Computed values

With DLPNO-CCSD(T)/CBS//B3LYP-D4 plus ωB97M-V/SMD solvation, we obtain for the reaction HBr + Al(OH)2(SbH2)(H2O) → AlBr(OH)2(H2O) + SbH3 in aqueous solution (1 molar in pure water, molecules treated as undissociated, explicit solvent omitted) (remark: checked against only a few measurements) a change in Gibbs energy on reaction at 25 °C of -120.6 kJ/mol.
With LC-ωPBE-D3(BJ)/SMD//B3LYP-D4, we obtain for the aqueous reaction H2O2 + GeH(GeH3)2(SiH3) → H2O + GeH(GeH3)(SiH3)(OGeH3) (undissociated molecules at 1 mol/L in pure water, no explicit solvent) (remark: checked against only a few measurements) a change in Gibbs energy on reaction at 25 °C of -330.4 kJ/mol.